Calculated properties

Crystal & Symmetry & System & Functional & Remark & Result & experimental value \\
\hline
cubic Mn3Ga & #225 & - & GGA-PBEsol & not the ground state & average DOS within approximately ±0.2 eV of the Fermi level 1.346 states/eV per atom; Fermi-surface average of vF 1.544 10⁵ m/s; spin polarization around the Fermi energy 30.94 %; maximum local spin moment 1.145 μ_B & Mn3Ga (D0_22, I4/mmm): ordered moment = 3.29 μB (for Mn, 2b site, total magnitude, tilted 21 deg from c-axis, neutron diffraction) \\
RuMo4 & #139 & - & LDA & - & average DOS within approximately ±0.2 eV of the Fermi level 0.876 states/eV per atom & - \\
CoFe & Imma & +1.6% biaxial strain in the (001) plane & GGA-PBEsol & - & distance from Co to its farthest first-shell neighbor 2.829 angstrom; out-of-plane strain ε⊥ for the (001) orientation -1.049 % & - \\
Si4GeC3 & #215 & uniaxial [111] strain of +2%, laterally clamped & r²SCAN & doubtful & average DOS within approximately ±0.2 eV of the Fermi level 0.081 states/eV per atom & - \\
SiO2 (silicon dioxide) & #139 & -1% strain applied along the [100] axis & PET-OMAD-S (machine-learned potential) & - & energy relative to the unstrained structure -0.003 meV per atom; uniaxial stress (tension positive) -0.007 GPa & - \\
CsCl-type PdAl & - & ε_biax = -0.5% in the (110) plane & MACE-MPA-0 (machine-learned potential) & - & wavenumber of the lowest-lying optical phonon at the Brillouin zone centre (negative if imaginary) 208.2 cm⁻¹ & - \\
LaCeH6 & R-3m & - & PET-OMat-S (machine-learned potential) & - & incompressibility 71 GPa & - \\
HfZr2O6 & C2 & - & revPBE & doubtful & direction-averaged hole mass mh (harmonic mean) 2.165 m_0 & - \\
TiZr2N3 & P-3m1 & - & GGA-PBEsol & - & ΔEf -1.9 eV/atom & - \\
TiTaNb5N7 & I4mm & at 4 GPa & GGA-PBEsol & - & calculated Eg 0.0 eV & - \\
Na3BrI2 & P-3m1 & +3% biaxial strain in the (0001) plane, other dimensions held & TASK & - & calculated Eg 6.5 eV & - \\
HfTi3C3N & #160 & ε_biax = -1.5% in the (0001) plane & LDA & - & average DOS within approximately ±0.2 eV of the Fermi level 0.189 states/eV per atom & - \\
Sr2NbTiO6 & #123 & - & MACE-MPA-0 (machine-learned potential) & without LO-TO splitting & maximum zone-center phonon frequency (no LO-TO splitting) 562 cm⁻¹ & - \\
KY2AgO4 & #12 & ε_biax = -0.8% in the (010) plane & HSE06@PBE & - & calculated direct band gap 4.199 eV & - \\
V4GaO8 & #216 & - & SCAN & - & average DOS within approximately ±0.4 eV of the Fermi level 0.587 states/eV per atom & - \\
Ni2MnGa & #225 & +4.5% biaxial strain in (111), no Poisson relaxation & MACE-MPA-0 (machine-learned potential) & - & energy relative to the unstrained structure 53.11 meV per atom; average of the two in-plane principal stresses (tension taken as positive) 13.54 GPa & - \\